DFT results

Task: estimate the r2SCAN meta-GGA result for rhombohedral TiTaRe2 (11-26) [#166].
Answer: surface energy 3.6 J/m²

Q: What does r2SCAN meta-GGA give for SrScGe [P4/nmm] (remark: the magnetic order is undecided)?
A: The magnetic moment is 0.3 μB per atom.

Q: What does r2SCAN meta-GGA give for Mn2NH [I-42d]?
A: The density is 4.88 g/cm³, the cohesive energy is 3.69 eV/atom and the states at Fermi level is 0.018 per eV per atom.

Task: estimate the r2SCAN+rVV10 result for InRhS3 [R3c].
Answer: formation energy -0.6 eV per atom

Task: estimate the r2SCAN+U result for NaAg3Bi2Ni4V6O24 [I212121].
Answer: volume 12 Å³ per atom

Task: estimate the isotropic Eliashberg theory in r2SCAN result for hexagonal Ti2VC3 [#194] (spin-orbit: if heavy).
Answer: superconducting temperature by isotropic Eliashberg theory in r2SCAN, with any correction for spin-orbit coupling 32.0 K

Q: What does phonons at Γ and the response to a field (r2SCAN+rVV10) give for rhombohedral CaSb2Te4 [#166] (temperature: 600, bands: hse06, carriers: holes, doping: 19)?
A: The static permittivity, as AMSET was given it is 53.0 and the polar phonon's effective energy is 18 meV.

Task: estimate the r2SCAN meta-GGA result for the (001) surface of Sc2GaAl [Amm2].
Answer: surface energy 1.1 J/m²

Q: What does r2SCAN meta-GGA give for the (221) surface of GaSn7 [P-43m]?
A: The surface energy is 0.7 J/m².

Task: estimate the r2SCAN meta-GGA result for cubic Sc3TiCo4 [#229].
Answer: shear modulus 73 GPa and Young's modulus 180 GPa

Q: What does G0W0 from r2SCAN give for orthorhombic strontium metatantalate [#62]?
A: The complexity factor of the electrons by G0W0 is 1.5, the electron mass by G0W0, in the lightest direction is 0.60 mₑ, the electron mass by G0W0, in the heaviest direction is 4.31 mₑ, the assured complexity factor of the electrons by G0W0 is 1.5 and the assured density-of-states mass of the electrons by G0W0 is 1.41 mₑ.

Q: What does strained cells' levels (r2SCAN, without spin-orbit coupling) give for Tl2CdSiTe4 [I-42m] (temperature: 600, bands: hse06, carriers: electrons, doping: 19)?
A: The electrons' deformation potential is 3.1 eV.

Q: What does Meep, on r2SCAN+rVV10 with the gap of HSE06 give for monoclinic Hg3As4O8 [#14]?
A: The wire-grid extinction ratio at 193 nm is 42.8 dB.

Task: estimate the r2SCAN meta-GGA result for NaCoGe2O6 [P-31m].
Answer: theoretical band gap 2.7 eV

Task: estimate the r2SCAN+rVV10 result for orthorhombic Cs2CdGeTe4 [#70] (temperature: 300).
Answer: lattice thermal conductivity along c at 300 K by the Boltzmann equation in r2SCAN 0.29 W/(m K)

Q: What does r2SCAN+rVV10 give for tetragonal LuTiN2 [#129]?
A: The theoretical band gap is 0.0 eV.

Task: estimate the r2SCAN meta-GGA result for orthorhombic ThIrSb3 (110) [#57].
Answer: surface energy 0.8 J/m²

Q: What does r2SCAN+U give for delafossite YCuO2 [#166]?
A: The strongest infrared line is 326 cm⁻¹, the strength of the strongest infrared line is 1444 km/mol per formula unit, the strength per volume of all the infrared lines is 37.17 km/mol per Å³, the share of the strongest infrared line in the strength of all is 63 % and the highest vibration at Γ, without the longitudinal shift is 667 cm⁻¹.

Task: estimate the r2SCAN meta-GGA result for monoclinic Mg4SiN4 [#11].
Answer: magnetic moment 0.0 μB per atom

Task: estimate the TASK result for tetragonal beryllium silicon nitride [#115].
Answer: theoretical excess of the least direct gap over the band gap in TASK 0.14 eV

Q: What does r2SCAN+rVV10 give for monoclinic TlGeTe2 [#14]?
A: The magnetic moment is 0.0 μB per atom.

Q: What does r2SCAN meta-GGA give for orthorhombic CdSb2 (100) [#33]?
A: The ionization energy is 4.6 eV.

Q: What does r2SCAN meta-GGA give for the (113) surface of Zr9S [Fddd]?
A: The surface energy is 1.5 J/m².

Q: What does r2SCAN meta-GGA give for hexagonal ScZr [#187]?
A: The largest atomic moment is 0.14 μB, the magnetisation is 0.07 T, the size of the spin polarisation at Fermi level is 3 % and the lead of parallel spins over the best other order is 4 meV per magnetic atom.